Calculated properties

Task: estimate the r2SCAN+rVV10 result for a random alloy of GeSeS in I-42d.
Answer: energy of mixing 5.8 meV atom⁻¹, Ω (regular solution model) 0.035 eV per shared site, D_calc 4.03 g/cc and relative volume deviation from Vegard's law 0.6 %

Task: estimate the r2SCAN+rVV10 result for a random substitutional alloy of (Bi0.9375La0.0625)2S3 in Pnma, No. 62.
Answer: energy of mixing 3.2 meV atom⁻¹, Ω (regular solution model) 0.136 eV per shared site, D_calc 6.69 g/cc and relative volume deviation from Vegard's law 0.0 %

Task: estimate the r2SCAN+U result for a random substitutional alloy of V0.75Ru0.25O2 in Pmma, No. 51 (remark: The cell didn't keep the structure that is given, since the atoms of one kind of site moved 0.13 Å together, so its values are those of a distorted form).
Answer: energy of mixing 14.6 meV atom⁻¹, Ω (regular solution model) 0.233 eV per shared site, net spin moment ms 0.25 μ_B/atom, D_calc 5.26 g/cc and relative volume deviation from Vegard's law 0.3 %

Q: What does r²SCAN give for a random alloy of Ni0.762Co0.238Si2 in Fm-3m?
A: The energy of mixing is -34.9 meV atom⁻¹, the Ω (regular solution model) is -0.576 eV per shared site, the D_calc is 4.99 g/cc and the relative volume deviation from Vegard's law is -1.1 %.

Q: What does r²SCAN give for a random substitutional alloy of Y2O2.812Se0.188 in Ia-3, No. 206?
A: The energy of mixing is 91.4 meV atom⁻¹, the Ω (regular solution model) is 2.599 eV per shared site, the D_calc is 5.05 g/cc and the relative volume deviation from Vegard's law is -0.1 %.

Q: What does r²SCAN give for a random substitutional alloy of Zn0.5Mg0.5Al2O4 in Fd-3m, No. 227?
A: The energy of mixing is -0.7 meV atom⁻¹, the Ω (regular solution model) is -0.020 eV per shared site, the D_calc is 4.10 g/cc and the relative volume deviation from Vegard's law is 0.0 %.

Task: estimate the r²SCAN result for a random substitutional alloy of MgSi(P0.75As0.25)2 in I-42d, No. 122.
Answer: energy of mixing 3.4 meV atom⁻¹, Ω (regular solution model) 0.037 eV per shared site, D_calc 2.64 g/cc and relative volume deviation from Vegard's law -0.1 %

Q: What does r2SCAN+rVV10 give for a random substitutional alloy of AlSb0.927N0.073 in F-43m, No. 216?
A: The energy of mixing is 106.0 meV atom⁻¹, the Ω (regular solution model) is 3.142 eV per shared site, the D_calc is 4.31 g/cc and the relative volume deviation from Vegard's law is -0.8 %.

Task: estimate the r2SCAN+rVV10 result for a random alloy of CdSe0.977O0.023 in P63mc.
Answer: energy of mixing 6.3 meV atom⁻¹, Ω (regular solution model) 0.564 eV per shared site, D_calc 5.63 g/cc and relative volume deviation from Vegard's law -0.1 %

Q: What does r²SCAN give for a random substitutional alloy of Hf2Si0.75Ga0.25 in I4/mcm, No. 140?
A: The energy of mixing is -1.8 meV atom⁻¹, the Ω (regular solution model) is -0.028 eV per shared site, the D_calc is 11.65 g/cc and the relative volume deviation from Vegard's law is 0.0 %.

Task: estimate the r²SCAN result for a random substitutional alloy of Ca0.75Ce0.25Rh2 in Fd-3m, No. 227.
Answer: energy of mixing -21.6 meV atom⁻¹, Ω (regular solution model) -0.345 eV per shared site, net spin moment ms 0.00 μ_B/atom, D_calc 8.50 g/cc and relative volume deviation from Vegard's law -0.2 %

Q: What does r²SCAN give for a random substitutional alloy of Cu0.125Ag0.875AlSe2 in I-42d, No. 122?
A: The energy of mixing is 4.7 meV atom⁻¹, the Ω (regular solution model) is 0.170 eV per shared site, the D_calc is 4.92 g/cc and the relative volume deviation from Vegard's law is -0.1 %.

Task: estimate the r²SCAN result for a random substitutional alloy of B0.967Ga0.033P in P6_3mc, No. 186.
Answer: energy of mixing 30.8 meV atom⁻¹, Ω (regular solution model) 1.911 eV per shared site, D_calc 3.05 g/cc and relative volume deviation from Vegard's law 0.0 %

Q: What does r2SCAN+U give for a random substitutional alloy of SrMo0.75Co0.25O3 in P4/mmm, No. 123 (remark: The cell didn't keep the structure that is given, since the atoms of one kind of site moved 0.19 Å together, so its values are those of a distorted form; One of its two starts of the spins gave no result, and may have been far lower, so its energies are only upper limits)?
A: The energy of mixing is -122.5 meV atom⁻¹, the Ω (regular solution model) is -3.268 eV per shared site, the D_calc is 5.83 g/cc and the relative volume deviation from Vegard's law is 1.0 %.

Q: What does r2SCAN+rVV10 give for a random substitutional alloy of (As0.9Sb0.1)2Te3 in R-3m, No. 166?
A: The energy of mixing is 1.5 meV atom⁻¹, the Ω (regular solution model) is 0.042 eV per shared site, the D_calc is 6.18 g/cc and the relative volume deviation from Vegard's law is 1.2 %.

Task: estimate the r2SCAN+rVV10 result for a random substitutional alloy of Sn(S0.936O0.064)2 in P-3m1, No. 164.
Answer: energy of mixing 16.1 meV atom⁻¹, Ω (regular solution model) 0.404 eV per shared site, D_calc 4.40 g/cc and relative volume deviation from Vegard's law 1.8 %

Q: What does r2SCAN+rVV10 give for a random substitutional alloy of (Bi0.75Ir0.25)2Te3 in R-3m, No. 166?
A: The energy of mixing is 24.4 meV atom⁻¹, the Ω (regular solution model) is 0.325 eV per shared site, the net spin moment ms is 0.00 μ_B/atom, the D_calc is 8.14 g/cc and the relative volume deviation from Vegard's law is 2.0 %.

Q: What does r2SCAN+rVV10 give for a random substitutional alloy of In0.633Ru0.367Sb in F-43m, No. 216 (remark: The cell didn't keep the structure that is given, since its atoms moved up to 1.9 Å from their sites and it was strained by 8%, so its values are those of a distorted form)?
A: The energy of mixing is -28.1 meV atom⁻¹, the Ω (regular solution model) is -0.242 eV per shared site, the D_calc is 7.12 g/cc and the relative volume deviation from Vegard's law is -11.3 %.

Q: What does r2SCAN+U give for a random substitutional alloy of Ca0.5Sr0.5V4O9 in P4/n, No. 85?
A: The energy of mixing is 1.4 meV atom⁻¹, the Ω (regular solution model) is 0.080 eV per shared site, the net spin moment ms is 0.00 μ_B/atom, the D_calc is 3.83 g/cc and the relative volume deviation from Vegard's law is -0.5 %.

Q: What does r2SCAN+U give for a random substitutional alloy of Ni0.625Ge0.375O in Fm-3m, No. 225 (remark: The cell didn't keep the structure that is given, since its atoms moved up to 1.1 Å from their sites and it was strained by 5%, so its values are those of a distorted form)?
A: The energy of mixing is -64.2 meV atom⁻¹, the Ω (regular solution model) is -0.548 eV per shared site, the D_calc is 5.84 g/cc and the relative volume deviation from Vegard's law is 8.1 %.

Q: What does r2SCAN+rVV10 give for a random substitutional alloy of NbS2.25Se0.75 in P2_1/m, No. 11?
A: The energy of mixing is 8.1 meV atom⁻¹, the Ω (regular solution model) is 0.058 eV per shared site, the D_calc is 4.74 g/cc and the relative volume deviation from Vegard's law is 0.4 %.

Task: estimate the r²SCAN result for a random substitutional alloy of La0.5Sr0.5Pd2Ge2 in I4/mmm, No. 139.
Answer: energy of mixing 5.9 meV atom⁻¹, Ω (regular solution model) 0.117 eV per shared site, D_calc 7.96 g/cc and relative volume deviation from Vegard's law -0.1 %

Task: estimate the r²SCAN result for a random substitutional alloy of Sr0.5Ba0.5Cu2Ga in R-3m, No. 166.
Answer: energy of mixing 3.3 meV atom⁻¹, Ω (regular solution model) 0.052 eV per shared site, D_calc 5.93 g/cc and relative volume deviation from Vegard's law 0.2 %

Task: estimate the r2SCAN+rVV10 result for a random substitutional alloy of Al0.733Mn0.267Sb in F-43m, No. 216.
Answer: energy of mixing 22.5 meV atom⁻¹, Ω (regular solution model) 0.231 eV per shared site, net spin moment ms 0.53 μ_B/atom, D_calc 4.43 g/cc and relative volume deviation from Vegard's law 0.1 %

Q: What does r2SCAN+U give for a random alloy of SrMo0.25Fe0.75O3 in P4/mmm?
A: The energy of mixing is -112.5 meV atom⁻¹, the Ω (regular solution model) is -3.000 eV per shared site, the net spin moment ms is 0.00 μ_B/atom, the D_calc is 5.54 g/cc and the relative volume deviation from Vegard's law is 2.6 %.

Q: What does r²SCAN give for a random substitutional alloy of LaIn0.625Sc0.375O3 in Pnma, No. 62?
A: The energy of mixing is 1.0 meV atom⁻¹, the Ω (regular solution model) is 0.021 eV per shared site, the D_calc is 6.63 g/cc and the relative volume deviation from Vegard's law is 0.0 %.

Q: What does r2SCAN+U give for a random substitutional alloy of Sr0.375Ca0.625V3O7 in Pnma, No. 62?
A: The energy of mixing is 2.6 meV atom⁻¹, the Ω (regular solution model) is 0.124 eV per shared site, the net spin moment ms is 0.00 μ_B/atom, the D_calc is 3.68 g/cc and the relative volume deviation from Vegard's law is -0.4 %.

Q: What does r2SCAN+rVV10 give for a random substitutional alloy of Zr0.857Mo0.143S2 in P-3m1, No. 164?
A: The energy of mixing is 28.4 meV atom⁻¹, the Ω (regular solution model) is 0.696 eV per shared site, the net spin moment ms is 0.06 μ_B/atom, the D_calc is 3.88 g/cc and the relative volume deviation from Vegard's law is 0.7 %.

Q: What does r²SCAN give for a random substitutional alloy of TiC0.733N0.267 in Fm-3m, No. 225?
A: The energy of mixing is -34.6 meV atom⁻¹, the Ω (regular solution model) is -0.354 eV per shared site, the D_calc is 5.04 g/cc and the relative volume deviation from Vegard's law is -0.1 %.

Task: estimate the r²SCAN result for a random substitutional alloy of Cu2MgSiSe1.5S2.5 in Pmn2_1, No. 31.
Answer: energy of mixing 6.7 meV atom⁻¹, Ω (regular solution model) 0.058 eV per shared site, D_calc 3.96 g/cc and relative volume deviation from Vegard's law -0.1 %

Task: estimate the r²SCAN result for a random substitutional alloy of (Mo0.25W0.75)2B in I4/mcm, No. 140 (remark: The cell didn't keep the structure that is given, since the atoms of one kind of site moved 0.16 Å together, so its values are those of a distorted form).
Answer: energy of mixing -6.4 meV atom⁻¹, Ω (regular solution model) -0.051 eV per shared site, D_calc 15.13 g/cc and relative volume deviation from Vegard's law 0.1 %

Task: estimate the r²SCAN result for a random alloy of CaRu0.75Rh0.25O3 in Pnma.
Answer: energy of mixing -16.8 meV atom⁻¹, Ω (regular solution model) -0.449 eV per shared site, net spin moment ms 0.35 μ_B/atom, D_calc 5.56 g/cc and relative volume deviation from Vegard's law 0.2 %